With DFT-PBEsol, we obtain for ZnCdSn6Te8 (I4/mmm) (remark: doubtful: the cell and its end members may not have kept one structure) an enthalpy of mixing ΔH_mix from the P4/mmm end members CdSn3Te4 and ZnSn3Te4 of -0.246 meV/atom.